Computed values

r2SCAN run on Rh2CoGa (P4/mmm) finished: atomic volume = 13 Å³ per atom
r2SCAN run on trigonal Li6PdSi2 (P3m1) finished: highest zone-centre vibrational wavenumber excluding the longitudinal-optical (LO) shift = 461 cm^-1, min. optical phonon freq. = 98 cm^-1, RMS phonon frequency = 308 cm^-1